Simulation summary

transition-state theory on ωB97M-V//r2SCAN+rVV10 predicts that the reaction O-Hf(NEtMe)3* + HCOOH → O-Hf(NEtMe)2(O2CH)* + HNEtMe (co-reactant's ligand exchange; following O-H* + Hf(NEtMe)4 → O-Hf(NEtMe)3* + HNEtMe; the grafted Hf is bonded to one O and one OH of the surface) on SiO₂(101) surface (α-cristobalite) bearing 4.9 OH/nm² as single silanols (1.63 nm² cell) (remark: r2SCAN+rVV10 missed its lab check on barriers; a higher saddle may lie on the way; a lower path may exist; the saddle may be that of another motion) has a log10 k_ads→TS (k in s⁻¹) at 300 °C of 7.5 and a log10 k_ads→TS (k in s⁻¹) at 400 °C of 8.3.